Relaxed structures from a DFT study of Bi on As's site in Al8SbAs7 (F-43m)

They can include metastable forms and reference structures, such as a clean host or a free molecule. Learned potentials proposed many of the starting structures, and made any amorphous part.

A periodic cell (Al32As27BiSb4), relaxed in r2SCAN:
64
Lattice="0 11.485 0 -11.485 0 0 0 0 11.485" pbc="T T T"
As -2.865 2.87 0.001
As -8.612 8.618 0.001
Al -4.305 1.415 1.41
Al -1.413 4.31 1.411
Al -10.069 7.178 1.41
Al -7.173 10.071 1.411
Al -9.987 1.497 1.491
Al -7.235 4.248 1.484
Al -4.244 7.239 1.485
Al -1.492 9.991 1.49
As -5.736 2.836 2.829
As -8.646 5.748 2.829
As -2.832 5.744 2.831
As -5.739 8.651 2.832
As -2.863 0.008 2.863
As -0.003 2.87 2.863
As -11.476 8.619 2.863
As -8.614 11.482 2.863
Al -7.237 1.491 4.241
Al -9.992 4.247 4.24
Al -4.198 4.201 4.196
Al -1.485 7.24 4.242
Al -7.281 7.285 4.197
Al -4.242 9.998 4.241
Al -1.411 1.414 4.304
Al -10.068 10.072 4.304
As -11.48 0.002 5.739
Sb -5.739 0.003 5.735
As -8.646 2.838 5.74
As -2.83 2.836 5.735
Sb -11.479 5.744 5.736
Bi -5.738 5.744 5.739
As -8.647 8.653 5.735
As -2.831 8.652 5.738
Al -10.067 1.417 7.175
Al -4.244 1.491 7.233
Al -1.485 4.248 7.232
Al -9.992 7.24 7.235
Al -7.235 9.998 7.233
Al -1.413 10.071 7.173
Al -7.282 4.202 7.281
Al -4.197 7.287 7.281
As -8.612 0.009 8.611
As -5.742 2.837 8.645
As -11.475 2.871 8.611
As -8.646 5.742 8.646
As -2.829 5.747 8.645
As -0.002 8.619 8.612
As -5.737 8.654 8.646
As -2.866 11.482 8.611
Al -1.493 1.498 9.984
Al -4.242 4.247 9.99
Al -7.235 7.241 9.991
Al -9.984 9.99 9.984
Al -7.176 1.417 10.066
Al -10.067 4.307 10.066
Al -1.412 7.179 10.067
Al -4.305 10.072 10.068
Sb -11.48 0.002 11.477
As -5.741 0.003 11.479
As -8.613 2.871 11.475
As -11.481 5.743 11.479
Sb -5.738 5.744 11.478
As -2.864 8.619 11.476

A periodic cell (Al32As27BiSb4), relaxed in r2SCAN:
64
Lattice="0 11.485 0 -11.485 0 0 0 0 11.485" pbc="T T T"
As -8.611 8.612 0
Al -4.192 1.32 1.318
Al -1.418 4.311 1.428
Al -7.365 4.354 1.387
Al -10.069 7.192 1.426
Al -7.168 10.044 1.426
Al -9.994 1.492 1.49
Al -4.244 7.241 1.497
Al -1.476 9.965 1.488
Bi -5.732 2.869 2.867
As 0.001 2.872 2.869
As -8.652 5.792 2.879
As -2.83 5.77 2.862
As -11.473 8.614 2.869
As -5.744 8.614 2.869
As -8.65 11.437 2.857
As -2.827 11.456 2.87
Al -9.994 4.251 4.249
Al -1.477 7.258 4.247
Al -4.243 9.988 4.241
Al -1.419 1.43 4.31
Al -7.169 7.182 4.312
Al -10.067 10.035 4.312
Al -7.366 1.387 4.351
Al -4.195 4.419 4.415
Sb 0 5.75 5.746
As -8.611 8.615 5.736
As -2.868 8.617 5.747
As -11.48 11.482 5.743
As -8.65 2.881 5.786
As -2.828 2.87 5.768
As -5.74 5.777 5.775
Sb -5.735 11.459 5.765
Al -10.066 1.426 7.19
Al -4.242 1.498 7.236
Al -7.17 4.312 7.18
Al -9.984 7.24 7.238
Al -4.307 7.192 7.191
Al -7.237 9.977 7.247
Al -1.429 10.051 7.171
Al -1.477 4.252 7.259
As -8.61 0.003 8.61
As -11.473 2.87 8.609
As -5.743 2.87 8.61
As -8.611 5.74 8.612
As -2.87 5.751 8.616
As -5.737 8.614 8.609
As -0.003 8.614 8.611
As -2.868 11.475 8.605
Al -7.169 1.429 10.042
Al -1.478 1.491 9.964
Al -4.244 4.241 9.985
Al -10.068 4.312 10.031
Al -7.234 7.249 9.975
Al -9.985 9.987 9.986
Al -4.307 10.031 10.031
Al -1.43 7.173 10.051
As -8.651 2.861 11.434
As -5.74 11.449 11.444
As -2.829 2.876 11.454
As -11.48 5.745 11.477
Sb -5.731 5.768 11.456
As -2.869 8.608 11.472
Sb 0 11.48 11.476

A periodic cell (Al32As27BiSb4, charge +2), relaxed in r2SCAN:
64
Lattice="0 11.485 0 -11.485 0 0 0 0 11.485" pbc="T T T"
Sb -5.724 5.722 0.009
As -8.607 8.6 0.016
Al -4.185 1.307 1.284
Al -1.411 4.313 1.428
Al -7.415 4.372 1.391
Al -10.073 7.185 1.424
Al -7.164 10.052 1.427
Al -10.01 1.5 1.504
Al -4.238 7.275 1.494
Al -1.481 9.955 1.478
Bi -5.695 2.848 2.875
As -0.011 2.866 2.871
As -8.658 5.787 2.91
As -2.819 5.773 2.858
As -11.464 8.612 2.872
As -5.749 8.611 2.869
As -8.662 11.415 2.86
As -2.819 11.456 2.859
Al -10.008 4.24 4.248
Al -1.482 7.292 4.249
Al -4.234 9.993 4.215
Al -7.403 1.422 4.325
Al -1.421 1.427 4.305
Al -7.167 7.193 4.322
Al -10.078 10.033 4.33
Al -4.192 4.473 4.42
As -2.834 2.874 5.747
As -8.606 8.62 5.737
Sb -5.709 11.472 5.742
As -0.005 11.481 5.742
As -8.659 2.878 5.801
Sb 0.001 5.738 5.758
As -5.747 5.785 5.78
As -2.875 8.617 5.763
Al -10.072 1.411 7.187
Al -4.24 1.535 7.235
Al -7.161 4.308 7.172
Al -4.311 7.189 7.199
Al -9.974 7.266 7.244
Al -7.227 9.985 7.236
Al -1.429 10.062 7.171
Al -1.489 4.263 7.27
As -8.6 0.001 8.599
As -11.464 2.861 8.609
As -5.748 2.869 8.614
As -8.602 5.714 8.618
As -2.872 5.755 8.623
As -5.735 8.608 8.61
As -0.005 8.604 8.612
As -2.874 11.468 8.606
Al -7.159 1.414 10.035
Al -1.483 1.51 9.954
Al -4.241 4.238 9.97
Al -10.066 4.317 10.045
Al -7.245 7.264 9.973
Al -9.97 9.987 9.962
Al -4.31 10.027 10.031
Al -1.423 7.165 10.052
As -8.643 2.823 11.449
As -5.741 11.435 11.439
As -2.82 2.877 11.458
As -11.476 5.739 11.483
As -2.862 8.604 11.456
Sb -11.477 11.456 11.469

A periodic cell (Al32As27BiSb4, charge +1, atomic moments summing to 0.6 μB), relaxed in r2SCAN:
64
Lattice="0 11.485 0 -11.485 0 0 0 0 11.485" pbc="T T T"
As -8.608 8.607 0.003
Al -4.191 1.32 1.289
Al -1.413 4.312 1.423
Al -7.395 4.369 1.375
Al -10.071 7.192 1.423
Al -7.167 10.048 1.423
Al -10.004 1.496 1.491
Al -4.24 7.258 1.491
Al -1.482 9.963 1.476
Bi -5.711 2.866 2.866
As -0.006 2.869 2.864
As -8.654 5.79 2.891
As -2.822 5.773 2.856
As -11.471 8.619 2.866
As -5.744 8.615 2.864
As -8.655 11.431 2.852
As -2.827 11.463 2.856
Al -10.005 4.246 4.242
Al -1.478 7.275 4.242
Al -4.238 9.993 4.221
Al -7.383 1.407 4.33
Al -1.422 1.431 4.302
Al -7.168 7.191 4.311
Al -10.07 10.037 4.314
Al -4.192 4.452 4.416
As 0.001 -0.001 5.734
Sb -11.483 5.748 5.749
As -8.608 8.621 5.731
As -2.87 8.621 5.748
Sb -5.718 11.472 5.747
As -8.653 2.883 5.786
As -2.83 2.876 5.754
As -5.746 5.784 5.773
Al -10.07 1.422 7.181
Al -4.239 1.519 7.231
Al -7.165 4.311 7.17
Al -4.31 7.194 7.187
Al -9.977 7.254 7.237
Al -7.232 9.988 7.233
Al -1.426 10.058 7.164
Al -1.486 4.261 7.259
As -8.607 0.006 8.598
As -11.469 2.869 8.601
As -5.747 2.87 8.606
As -8.605 5.728 8.611
As -2.871 5.76 8.614
As -5.737 8.615 8.6
As -0.003 8.611 8.608
As -2.87 11.471 8.598
Al -1.478 1.499 9.947
Al -7.166 1.423 10.034
Al -4.24 4.24 9.967
Al -10.07 4.316 10.032
Al -1.426 7.173 10.048
Al -7.238 7.257 9.966
Al -9.976 9.988 9.968
Al -4.311 10.031 10.022
As -8.652 2.845 11.434
As -2.82 2.878 11.448
As -5.742 11.442 11.437
As -11.477 5.746 11.476
Sb -5.725 5.746 11.468
As -2.87 8.61 11.459
Sb -11.482 11.47 11.466

A periodic cell (Al64As55BiSb8), relaxed in r2SCAN:
128
Lattice="-11.485 0 11.485 0 11.485 11.485 -11.485 11.485 0" pbc="T T T"
Sb 0 0 0
As -2.87 2.87 0.007
Sb -5.742 5.742 0.004
As -8.615 8.614 0.007
As -2.87 0.006 2.871
As -5.737 2.871 2.871
As -0.007 2.87 2.871
As -8.614 5.748 2.872
As -2.871 5.736 2.871
As -11.478 8.614 2.871
As -5.748 8.614 2.871
As -8.615 11.478 2.871
Al -4.311 4.312 4.311
Al -7.173 7.175 4.312
Al -10.053 10.055 4.311
Al -12.916 12.917 4.311
Sb -5.742 0.004 5.743
As -8.614 2.871 5.748
As -2.871 2.871 5.738
Sb -11.481 5.742 5.743
As -5.742 5.742 5.743
Sb -0.004 5.742 5.743
As -8.614 8.613 5.737
As -2.871 8.614 5.749
As -14.319 8.65 5.747
As -11.485 11.484 5.739
Sb -5.742 11.481 5.743
As -8.651 14.318 5.746
Al -7.174 4.312 7.174
Al -9.989 7.239 7.239
Al -4.311 7.175 7.174
Al -7.239 9.99 7.239
Al -12.899 10.072 7.176
Al -10.072 12.899 7.176
Al -15.731 12.981 7.239
Al -12.98 15.732 7.239
As -8.614 0.006 8.615
As -11.478 2.87 8.615
As -5.748 2.871 8.615
As -8.614 5.736 8.614
As -2.871 5.748 8.614
As -11.488 8.615 8.616
As -5.737 8.614 8.614
As -0.007 8.614 8.615
As -14.354 11.481 8.616
As -8.615 11.488 8.616
As -2.87 11.478 8.615
As -11.482 14.354 8.616
As -14.32 5.745 8.651
As -17.224 8.65 8.652
As -5.745 14.319 8.651
As -8.651 17.224 8.652
Al -7.239 7.239 9.99
Al -9.99 9.99 9.991
Al -12.98 12.98 9.991
Al -15.731 15.732 9.99
Al -10.053 4.312 10.054
Al -12.899 7.176 10.072
Al -15.794 10.072 10.072
Al -4.311 10.054 10.054
Al -18.659 12.918 10.054
Al -7.175 12.899 10.072
Al -10.072 15.795 10.072
Al -12.917 18.66 10.054
As -8.614 2.87 11.479
As -11.485 5.738 11.486
Sb -5.742 5.742 11.481
As -14.355 8.615 11.482
As -8.615 8.615 11.49
As -2.87 8.614 11.479
As -17.232 11.484 11.486
Sb -11.485 11.484 11.486
As -5.738 11.484 11.486
As -14.354 14.354 11.489
As -8.615 14.354 11.482
As -11.485 17.231 11.486
Al -12.916 4.312 12.917
Al -10.071 7.176 12.899
Al -18.66 10.055 12.917
Al -7.175 10.072 12.899
Al -15.795 12.9 12.899
Al -4.311 12.918 12.917
Al -12.898 15.795 12.899
Al -10.053 18.66 12.917
Al -15.731 7.239 12.981
Al -12.979 9.991 12.98
Al -21.475 12.98 12.98
Al -9.99 12.98 12.98
Al -18.72 15.736 12.973
Al -7.239 15.732 12.981
Al -15.734 18.721 12.973
Al -12.979 21.476 12.98
As -8.65 5.745 14.32
As -5.746 8.65 14.32
As -17.225 14.319 14.32
As -14.319 17.223 14.32
As -11.481 8.615 14.355
As -14.354 11.488 14.355
As -8.615 11.48 14.355
As -11.488 14.354 14.355
Al -12.981 7.239 15.732
Al -15.731 9.99 15.732
Al -18.721 12.973 15.735
Al -7.239 12.981 15.731
Al -21.482 15.735 15.735
Al -15.685 15.685 15.685
Al -9.989 15.732 15.731
Al -12.973 18.721 15.735
Al -18.771 18.771 15.685
Al -15.734 21.483 15.735
Al -10.071 10.072 15.795
Al -12.898 12.899 15.795
As -8.651 8.65 17.225
As -11.485 11.484 17.232
As -14.319 14.318 17.226
Bi -17.227 17.227 17.228
Al -12.917 10.054 18.66
Al -10.053 12.918 18.659
Al -15.734 12.973 18.721
Al -12.972 15.735 18.721
Al -21.482 18.721 18.721
Al -18.72 21.483 18.721
Al -18.77 15.685 18.771
Al -15.684 18.771 18.771
Al -12.98 12.98 21.475
Al -15.734 15.735 21.483
Al -18.721 18.721 21.483
Al -21.476 21.476 21.476

A periodic cell (Al32As27BiSb4), relaxed in HSE06:
64
Lattice="0 11.485 0 -11.485 0 0 0 0 11.485" pbc="T T T"
As -2.865 2.872 0.001
As -8.612 8.618 0.001
Al -4.307 1.417 1.412
Al -1.413 4.311 1.412
Al -10.066 7.176 1.412
Al -7.172 10.07 1.412
Al -9.986 1.497 1.491
Al -7.234 4.249 1.485
Al -4.245 7.239 1.486
Al -1.493 9.99 1.491
As -5.733 2.841 2.833
As -2.835 5.74 2.834
As -8.642 5.75 2.833
As -5.743 8.648 2.833
As -2.866 0.008 2.864
As -0.002 2.871 2.864
As -11.475 8.617 2.864
As -8.612 11.48 2.865
Al -7.235 1.492 4.243
Al -9.991 4.249 4.243
Al -4.209 4.214 4.208
Al -1.488 7.239 4.243
Al -7.269 7.274 4.208
Al -4.244 9.995 4.243
Al -1.413 1.417 4.305
Al -10.067 10.07 4.306
As -11.481 0.003 5.737
Sb -5.738 0.002 5.737
As -8.642 2.841 5.743
As -2.834 2.841 5.731
Sb -11.481 5.745 5.737
Bi -5.739 5.744 5.737
As -8.642 8.649 5.731
As -2.834 8.649 5.742
Al -10.066 1.417 7.171
Al -4.245 1.492 7.233
Al -1.487 4.249 7.233
Al -9.991 7.239 7.233
Al -7.234 9.996 7.233
Al -1.412 10.071 7.171
Al -7.271 4.213 7.269
Al -4.209 7.274 7.267
As -8.611 0.01 8.61
As -5.745 2.841 8.64
As -11.474 2.872 8.61
As -8.642 5.739 8.641
As -2.834 5.752 8.641
As -5.732 8.649 8.641
As -0.003 8.617 8.61
As -2.866 11.48 8.61
Al -1.493 1.497 9.984
Al -4.244 4.249 9.989
Al -7.234 7.239 9.989
Al -9.986 9.991 9.984
Al -7.172 1.417 10.065
Al -10.067 4.311 10.065
Al -1.412 7.176 10.066
Al -4.308 10.071 10.066
Sb -11.481 0.002 11.48
As -5.739 0.003 11.481
As -8.612 2.872 11.472
As -11.481 5.744 11.481
Sb -5.738 5.745 11.479
As -2.866 8.617 11.473

A periodic cell (Al32As27BiSb4), relaxed in DD-RSH-CAM:
64
Lattice="0 11.485 0 -11.485 0 0 0 0 11.485" pbc="T T T"
As -2.865 2.872 0.001
As -8.612 8.618 0.001
Al -4.307 1.417 1.412
Al -1.413 4.311 1.412
Al -10.067 7.176 1.412
Al -7.173 10.07 1.412
Al -9.986 1.497 1.491
Al -7.234 4.249 1.485
Al -4.245 7.239 1.486
Al -1.493 9.989 1.491
As -5.733 2.841 2.833
As -2.835 5.741 2.833
As -8.642 5.75 2.832
As -5.743 8.649 2.833
As -2.866 0.008 2.864
As -0.002 2.872 2.864
As -11.475 8.617 2.864
As -8.612 11.481 2.865
Al -7.235 1.492 4.243
Al -9.991 4.249 4.243
Al -4.207 4.212 4.206
Al -1.488 7.239 4.243
Al -7.271 7.276 4.206
Al -4.244 9.995 4.243
Al -1.413 1.416 4.305
Al -10.068 10.07 4.306
As -11.481 0.003 5.737
Sb -5.738 0.002 5.737
As -8.643 2.84 5.743
As -2.834 2.84 5.732
Sb -11.481 5.745 5.737
Bi -5.739 5.744 5.737
As -8.643 8.65 5.732
As -2.834 8.649 5.742
Al -10.067 1.417 7.172
Al -4.245 1.492 7.233
Al -1.487 4.249 7.233
Al -9.991 7.239 7.233
Al -7.234 9.996 7.233
Al -1.412 10.071 7.171
Al -7.273 4.211 7.271
Al -4.207 7.276 7.269
As -8.611 0.01 8.61
As -5.745 2.841 8.641
As -11.474 2.872 8.61
As -8.642 5.739 8.641
As -2.834 5.751 8.642
As -5.732 8.649 8.642
As -0.003 8.617 8.61
As -2.866 11.48 8.61
Al -1.493 1.497 9.984
Al -4.244 4.249 9.989
Al -7.234 7.239 9.989
Al -9.986 9.991 9.984
Al -7.172 1.417 10.065
Al -10.067 4.311 10.065
Al -1.412 7.176 10.066
Al -4.308 10.071 10.066
Sb -11.481 0.002 11.48
As -5.739 0.003 11.481
As -8.612 2.872 11.472
As -11.481 5.744 11.481
Sb -5.738 5.745 11.479
As -2.866 8.617 11.473
